DFT results

MgBe4Se5 (No. 82), temperature: 300 by Boltzmann equation in r2SCAN => avg. lattice thermal conductivity (LTC) at 300 K with the r2SCAN meta-GGA 28.2 W/mK, worst-direction phonon thermal conductivity kph at 300 K (Boltzmann transport, r2SCAN) 28.12 W/mK, max/min LTC anisotropy at 300 K (DFT-r2SCAN + BTE) 1.01, r2SCAN BTE mode-averaged phonon linewidth normalized by frequency at 300 K 0.51 %, fraction of the phonon thermal conductivity carried by interband tunneling at 300 K (r2SCAN BTE) 0.45 %
MgSc2ZrN4 (P4/mmm) by r2SCAN => theoretical density 4.74 g/cm^3, signed distance to the hull of all other phases (positive above) 60 meV/atom, cohesive energy 6.16 eV/atom, density of states at the Fermi energy 0.19 per eV per atom
ZnGaAlGeN4 (No. 82), temperature: 600, bands: hse06, doping: 21 by Boltzmann transport at a constant relaxation time (r2SCAN's bands fitted to HSE06's, with spin-orbit coupling) => doping-optimized p-type power factor along the most favorable axis at 600 K for a 10 fs scattering time 76.9 μW/(cm K²), best-to-worst-axis S²σ ratio at 600 K, at the hole concentration that maximizes the best-axis S²σ 1.0
BiCdIn2O6 (No. 146) by r2SCAN (remark: the magnetic order is undecided) => maximum local moment m_max 0.12 μB, magnetic polarization J 0.06 T, abs(P(EF)) 63 %
chalcopyrite LiAlTe2 by HSE06, on the structure from r2SCAN+rVV10 => electronic contribution to the relative permittivity at the HSE06 level 5.55
Rb3Ag (No. 12) by r2SCAN => bulk modulus B 3 GPa
Pb3ZnO4 (No. 198) by an independent-particle absorption spectrum (r2SCAN, shifted to HSE06's gap) => calculated optical absorption edge minus bandgap 0.00 eV, Δn at 589 nm 0.000, refractive index at 589 nm 2.27
SrMg3Ag2 (No. 191) by r2SCAN => bulk modulus B 43 GPa